Computed values

At the DFT-HSE06 level, a Si atom (bonded to 3 Si at 2.29 to 2.33 Å; 3.9 Å from the defect's centre; 2.9 Å into the Si from the interface) at a Si dangling bond (backed by two O and one Si) (charge +1; at the interface) in a stack of SiO2/Si(001) (model 2) (remark: one small model of the interface; the defect has rebonded away from its first site) shows a ground-state IAO charge of Si of 0.16 e.